Calculations on a neutral Ge-site vacancy (site 1 of 2) in SnHfGe2Si2N8 (P1) (28 atoms per supercell) with DFT-PBEsol yield a calculated largest Eg near the Fermi energy of 1.062 eV and a calculated energy separation between the highest filled and lowest empty states of 0.052 eV.

Calculations on the (010) surface of marcasite-type OsP2 (Pnnm) (11.8 Å film) with DFT-PBEsol yield an EA of 4.91 eV.

With PET-MAD-S 1.6 (machine-learned potential), we obtain for WRuP2 (Pmn21) a bulk elastic modulus of 182 GPa.

With DFT (LDA), we obtain for IrRuSe4 (P21/c) (remark: doubtful: it includes the strain energy of another functional's geometry) a formation energy from the elements of -0.41 eV per atom.

With DFT-PBE, we obtain for a neutral Tl-site vacancy in TlAlTi6N2 (Fm-3m) (40 atoms per supercell) (remark: doubtful: the average over energy may be far from the value at the Fermi level itself, and can even change the other way) an electronic DOS in a window of about ±0.4 eV centered on the Fermi energy of 0.949 states/eV per atom.

With DFT-PBEsol, we obtain for Ti2SiGe (C2/m) an electronic DOS in a window of about ±0.2 eV centered on the Fermi energy of 0.505 states/eV per atom and a ⟨vF⟩ of 3.565 10⁵ m/s.

Calculations on a freestanding sheet of Sn3H (outermost H replaced by F) with HSE06+D3(BJ) yield a work function of 7.31 eV.

With DFT-PBEsol, we obtain for the (110) surface of CaF2-type cobalt disilicide (film 5.6 angstroms in thickness) a mean nearest-neighbour distance of 2.278 Å, a vertical distance between the film's topmost and bottommost nuclei of 3.775 Å and a separation of the closest pair of atoms of 2.263 Å.

With GFN1-xTB (tight binding), we obtain for R8 germanium an electronic DOS in a window of about ±0.4 eV centered on the Fermi energy of 0.137 states/eV per atom.

With PBEsol+D3, we obtain for the (110) surface of 3C-SiC (F-43m) (7.7 Å film, hydrogen-capped) a calculated direct band gap of 2.096 eV. Measurements on bulk SiC (3C, F-43m) find a smallest direct gap of 6.0 eV (298 K).

Calculations on La2Br5Cl (Pm) with DFT-PBEsol yield a density of 5.016 g/cm³, a mean nearest-neighbour distance of 3.022 Å, a cell parameter a of 7.768 Å, a b-axis lattice constant of 4.423 Å, a unit cell dimension c of 7.827 Å and a lattice angle β of the conventional cell of 118.7 °.

Calculations on Pt2GeSi (Pmma) with PET-OMAD-S (machine-learned potential) yield a volume of 15.1 Å^3/atom.